PbCsSF (Pmn21) by DFT (r2SCAN) -> magnetic moment per atom 0.00 Bohr magnetons per atom
LaPtSi (I41md) by isotropic Eliashberg theory in PBEsol -> superconducting critical temperature Tc from the isotropic Eliashberg equations 5.6 K [expt.: superconducting temperature 3.48 K (tI12)]
YPd2Al3 (P6/mmm) by DFT (r2SCAN) -> volume 17.4 Å^3/atom
InHgSb (P63/mmc) by r²SCAN+rVV10 -> magnetic moment per atom 0.00 Bohr magnetons per atom
Ag2GeMoO6 (R3) by DFT (r2SCAN) -> ρ 6.37 g/cm3, energy above the lowest-energy combination of other phases 89 meV atom⁻¹, energy of cohesion 4.61 eV/atom
Al2IrLi3 (R3m) by DFT (r2SCAN) -> volume 16.0 Å^3/atom
In2AgTe3I (P1) by r²SCAN+rVV10 -> electron density-of-states effective mass 0.19 m_0, minimum directional electron effective mass 0.15 m_0, effective electron mass mn* in the direction of largest mass 0.29 m_0, splitting between the lowest and next conduction bands at the conduction band minimum 0.78 eV, hole density-of-states effective mass 1.28 m_0, lowest hole effective mass in any crystal direction 0.25 m_0
PtMo3 (P21/m) by DFT (r2SCAN) -> ρ 12.94 g/cm3, energy of cohesion 5.74 eV/atom, DOS at EF 0.622 per eV per atom
BiTl3Hg (Imm2) by r²SCAN+rVV10 -> ρ 11.67 g/cm3, energy above the lowest-energy combination of other phases 17 meV atom⁻¹, energy of cohesion 2.09 eV/atom, DOS at EF 0.35 per eV per atom
Ti3Te2 (I4/mmm) by r²SCAN+D4 -> largest site-resolved magnetic moment 0.95 μ_B, spontaneous magnetization 0.00 T, magnitude of the spin polarisation P at the Fermi energy 0.0 %, energetic preference for ferromagnetism over the lowest-lying alternative ordering -48 meV per magnetic atom
Al3CoO6 (R3) by DFT (r2SCAN) (remark: without LO-TO splitting) -> top zone-centre optical mode 748 cm^-1
GaSr2Si3 (P3m1) by phonons alone in PBEsol, at 300 K -> 300 K mean free path of conduction electrons 3.8 nm